Calculated properties

When LuScS2 in P4/mmm is calculated with DFT-PBEsol, the density of states within about 0.4 eV of the Fermi level is 0.484 states/eV per atom. We ran DFT (LDA) on the Ti2VMoN2(100) surface in Imm2 (film thickness 6.0 Å) and found that its calculated band gap is 0.00 eV.